Calculated properties

CaLa5Te8 [I-4] by r2SCAN meta-GGA => first-stage gravimetric Mg uptake capacity 2.8 %